{"formula": "defect complex of an oxygen vacancy and an added fluorine atom near the a-SiO2/a-InGaZnO4 heterointerface (model 2)", "case": "0.5 Å into the a-InGaZnO4 from interface 2", "xc": "HSE06", "remark": "one site in one model; shallow levels aren't counted", "q for E_VBM ≤ EF ≤ E_CBM in a-InGaZnO4 [e]": 1}